Within r2SCAN+rVV10, Y-doped m-HfO₂ (P21/c, 12.5% cation substitution, charge-compensating vacancies at 3.12% of O sites, dopants sequentially filling neighboring cation planes normal to the polar-phase b axis) (no applied stress or strain, modeled with a Hf₂₈Y₄O₆₂ cell) is found to have a cell angle beta of 98.8 ° and a volume per cation of 34.90 Å3.

monoclinic (P21/c) Hf0.75Zr0.25O2 with Ga on 12.5% of the cation sites and compensating vacancies on 3.12% of the O sites (stress-free, one quasi-random Hf21Zr7Ga4O62 cell) was studied in r2SCAN+rVV10, where its cell angle beta equals 98.9 ° and its volume per cation equals 34.24 Å3.

P21/c monoclinic Hf₀.₅Zr₀.₅O₂ with cation-site Al (6.25%) and anion-site H (3.12%) (zero pressure, one Hf₁₅Zr₁₅Al₂O₆₂H₂ SQS) was studied in r2SCAN+rVV10, where its cell angle beta equals 99.6 ° and its volume per cation equals 34.31 Å3.